| compound | space group | method | bulk modulus [GPa] |
|---|---|---|---|
| Zn₂HfGe | P4/mmm | PET-MAD-S 1.6 (machine-learned potential) | 110 |
| AuPd₂Sr | R-3m | PET-OMAD-S (machine-learned potential) | 59 |
| InZn₂Ti₃ | Cmmm | PBEsol | 116 |
| Sn₂PbCd₃S₆ | Pm | PBEsol | 54 |